| Formula | Method | Remark | Result |
|---|---|---|---|
| amorphous In₀.₅₄Sn₀.₄Si₀.₀₆Ox | r2SCAN+rVV10 | a learned potential made the glass | harmonic heat capacity (100 K) 0.163 J/(g K); harmonic heat capacity (150 K) 0.239 J/(g K); harmonic heat capacity (200 K) 0.298 J/(g K); harmonic heat capacity (250 K) 0.342 J/(g K); harmonic heat capacity (300 K) 0.374 J/(g K); harmonic heat capacity (400 K) 0.415 J/(g K) |
| amorphous Si₀.₈₅Y₀.₁₅Ox | r2SCAN+rVV10 | a learned potential made the glass | harmonic heat capacity (500 K) 0.857 J/(g K); harmonic heat capacity (600 K) 0.911 J/(g K) |
| amorphous Fe82B10Co8 | r2SCAN meta-GGA | a learned potential made the glass | harmonic heat capacity (500 K) 0.463 J/(g K); harmonic heat capacity (600 K) 0.469 J/(g K) |
| amorphous Ti₀.₇₄Nb₀.₂Bi₀.₀₆Ox | r2SCAN+rVV10 | a learned potential made the glass | harmonic heat capacity (100 K) 0.212 J/(g K); harmonic heat capacity (150 K) 0.336 J/(g K); harmonic heat capacity (200 K) 0.435 J/(g K); harmonic heat capacity (250 K) 0.509 J/(g K); harmonic heat capacity (300 K) 0.564 J/(g K); harmonic heat capacity (400 K) 0.635 J/(g K) |
| amorphous Zr₀.₆₃Ti₀.₂₇Al₀.₁ | r2SCAN meta-GGA | a learned potential made the glass | harmonic heat capacity (500 K) 0.334 J/(g K); harmonic heat capacity (600 K) 0.337 J/(g K) |
| amorphous Ti₀.₅₃Ta₀.₃₆Al₀.₁₁Ox | r2SCAN+rVV10 | a learned potential made the glass | harmonic heat capacity (500 K) 0.533 J/(g K); harmonic heat capacity (600 K) 0.554 J/(g K) |
| amorphous Al₀.₈₁Ta₀.₀₇Hf₀.₀₆La₀.₀₆Ox | r2SCAN+rVV10 | a learned potential made the glass | harmonic heat capacity (100 K) 0.176 J/(g K); harmonic heat capacity (150 K) 0.295 J/(g K); harmonic heat capacity (200 K) 0.398 J/(g K); harmonic heat capacity (250 K) 0.481 J/(g K); harmonic heat capacity (300 K) 0.547 J/(g K); harmonic heat capacity (400 K) 0.637 J/(g K) |
| amorphous Te₀.₆₃As₀.₁₇Ge₀.₁₅Sb₀.₀₅ | r2SCAN+rVV10 | a learned potential made the glass | harmonic heat capacity (500 K) 0.224 J/(g K); harmonic heat capacity (600 K) 0.225 J/(g K) |
| amorphous Co49Ni27Hf16Ta8 | r2SCAN meta-GGA | a learned potential made the glass | harmonic heat capacity (100 K) 0.174 J/(g K); harmonic heat capacity (150 K) 0.222 J/(g K); harmonic heat capacity (200 K) 0.246 J/(g K); harmonic heat capacity (250 K) 0.258 J/(g K); harmonic heat capacity (300 K) 0.265 J/(g K); harmonic heat capacity (400 K) 0.273 J/(g K) |
| amorphous Se₀.₅₂Ge₀.₃₁Te₀.₁₇ | r2SCAN+rVV10 | a learned potential made the glass | harmonic heat capacity (500 K) 0.287 J/(g K); harmonic heat capacity (600 K) 0.289 J/(g K) |
| amorphous S₀.₄₉Sb₀.₃₇Ge₀.₁₄ | r2SCAN+rVV10 | a learned potential made the glass | harmonic heat capacity (100 K) 0.220 J/(g K); harmonic heat capacity (150 K) 0.271 J/(g K); harmonic heat capacity (200 K) 0.300 J/(g K); harmonic heat capacity (250 K) 0.316 J/(g K); harmonic heat capacity (300 K) 0.326 J/(g K); harmonic heat capacity (400 K) 0.336 J/(g K) |
| amorphous antimony-tellurium-selenium (60 at.% Sb, 10 at.% Te and 30 at.% Se) | r2SCAN+rVV10 | a learned potential made the glass | harmonic heat capacity (100 K) 0.184 J/(g K); harmonic heat capacity (150 K) 0.206 J/(g K); harmonic heat capacity (200 K) 0.215 J/(g K); harmonic heat capacity (250 K) 0.219 J/(g K); harmonic heat capacity (300 K) 0.222 J/(g K); harmonic heat capacity (400 K) 0.224 J/(g K) |
| amorphous Hf90Y10 oxide | r2SCAN+rVV10 | a learned potential made the glass | harmonic heat capacity (100 K) 0.118 J/(g K); harmonic heat capacity (150 K) 0.176 J/(g K); harmonic heat capacity (200 K) 0.221 J/(g K); harmonic heat capacity (250 K) 0.255 J/(g K); harmonic heat capacity (300 K) 0.279 J/(g K); harmonic heat capacity (400 K) 0.311 J/(g K) |
| amorphous Ti61Ta33Nb6 oxide | r2SCAN+rVV10 | a learned potential made the glass | harmonic heat capacity (100 K) 0.175 J/(g K); harmonic heat capacity (150 K) 0.272 J/(g K); harmonic heat capacity (200 K) 0.348 J/(g K); harmonic heat capacity (250 K) 0.407 J/(g K); harmonic heat capacity (300 K) 0.450 J/(g K); harmonic heat capacity (400 K) 0.507 J/(g K) |
| amorphous Se₀.₄₇Ge₀.₂₇Te₀.₂₁Si₀.₀₅ | r2SCAN+rVV10 | a learned potential made the glass | harmonic heat capacity (500 K) 0.287 J/(g K); harmonic heat capacity (600 K) 0.289 J/(g K) |
| amorphous Ge₀.₄₆Te₀.₄₁Se₀.₁₃ | r2SCAN+rVV10 | a learned potential made the glass | harmonic heat capacity (500 K) 0.257 J/(g K); harmonic heat capacity (600 K) 0.258 J/(g K) |
| amorphous Si₀.₆₉B₀.₃₁Ox | r2SCAN+rVV10 | a learned potential made the glass | harmonic heat capacity (500 K) 1.03 J/(g K); harmonic heat capacity (600 K) 1.10 J/(g K) |
| amorphous Hf-Zr-O (cation ratio Hf:Zr = 66:34) | r2SCAN+rVV10 | a learned potential made the glass | harmonic heat capacity (100 K) 0.129 J/(g K); harmonic heat capacity (150 K) 0.195 J/(g K); harmonic heat capacity (200 K) 0.247 J/(g K); harmonic heat capacity (250 K) 0.286 J/(g K); harmonic heat capacity (300 K) 0.314 J/(g K); harmonic heat capacity (400 K) 0.350 J/(g K) |
| amorphous Si₀.₅₁B₀.₃₇P₀.₁₂Ox | r2SCAN+rVV10 | a learned potential made the glass | harmonic heat capacity (500 K) 1.03 J/(g K); harmonic heat capacity (600 K) 1.11 J/(g K) |
| amorphous silicon magnesium oxynitride (Si₀.₇Mg₀.₃O₁.₀₁₆N₀.₄₅₆) | r2SCAN+rVV10 | a learned potential made the glass | harmonic heat capacity (100 K) 0.242 J/(g K); harmonic heat capacity (150 K) 0.407 J/(g K); harmonic heat capacity (200 K) 0.549 J/(g K); harmonic heat capacity (250 K) 0.666 J/(g K); harmonic heat capacity (300 K) 0.762 J/(g K); harmonic heat capacity (400 K) 0.904 J/(g K) |
| amorphous Ba₀.₄B₀.₃₄Si₀.₂₆Ox | r2SCAN+rVV10 | a learned potential made the glass | harmonic heat capacity (100 K) 0.230 J/(g K); harmonic heat capacity (150 K) 0.306 J/(g K); harmonic heat capacity (200 K) 0.365 J/(g K); harmonic heat capacity (250 K) 0.413 J/(g K); harmonic heat capacity (300 K) 0.453 J/(g K); harmonic heat capacity (400 K) 0.514 J/(g K) |
| amorphous C55Si27N11H7 at 2.098 g/cm³ | r2SCAN+rVV10 | a learned potential made the glass | harmonic heat capacity (100 K) 0.209 J/(g K); harmonic heat capacity (150 K) 0.380 J/(g K); harmonic heat capacity (200 K) 0.540 J/(g K); harmonic heat capacity (250 K) 0.681 J/(g K); harmonic heat capacity (300 K) 0.802 J/(g K); harmonic heat capacity (400 K) 0.990 J/(g K) |
| amorphous C58H42 at 1.477 g/cm³ | r2SCAN+rVV10 | a learned potential made the glass | harmonic heat capacity (500 K) 1.75 J/(g K); harmonic heat capacity (600 K) 1.99 J/(g K) |
| amorphous Ti47Si31Nb22 oxide | r2SCAN+rVV10 | a learned potential made the glass | harmonic heat capacity (100 K) 0.236 J/(g K); harmonic heat capacity (150 K) 0.369 J/(g K); harmonic heat capacity (200 K) 0.475 J/(g K); harmonic heat capacity (250 K) 0.559 J/(g K); harmonic heat capacity (300 K) 0.624 J/(g K); harmonic heat capacity (400 K) 0.714 J/(g K) |